Crystal, Theory, Remark, "Segregation energy from the Al lattice interior, most stable bulk site as reference (negative = stable segregation) [eV]"
Ti diffusion along the Σ5(210)[001] STGB in fcc Al, DFT (PBEsol), the same calculation in r2SCAN missed its lab check, -0.12